Calculated properties

We ran DFT-r2SCAN on monoclinic Zr2RhIrBi2 in Pm and found that its electron DOS mass m_de is 0.24 mₑ, its CB effective density of states at 300 K is 3e+18 cm⁻³, its energy difference between the first and second conduction bands is 0.30 eV, its m_h is 0.56 mₑ, its density of states effective mass of holes is 1.7 mₑ and its effective valence band density of states (300 K) is 5.4e+19 cm⁻³.